Simulation summary

dielectric-dependent range-separated hybrid r2SCAN run on Pt_Se in free-standing monolayer 2H-MoSe₂ (remark: such values missed their lab check) finished: (−/0) acceptor level above the valence band = 2.10 eV, (−/0) acceptor level below the conduction band = 0.34 eV, charge-state transition energy E(0/-1) on the absolute vacuum scale = -3.89 eV
RPBE ΔSCF on r2SCAN+rVV10 geometries run on bare Rh(111), C atom (bonded to 3 H and C; one of 2 alike) of intact adsorbed acetone, coverage 1.01 per nm² finished: E_B(C 1s) (E_F = 0, calibrated to one experimental line) = 283.95 eV